{"compound": "Heusler MgNi2In", "space_group": "Fm-3m, cubic", "method": "r²SCAN", "formation energy [eV/atom]": -0.18}
{"compound": "LiCa7Mg16F48", "space_group": "P1", "method": "r²SCAN0", "formation energy [eV/atom]": -3.92}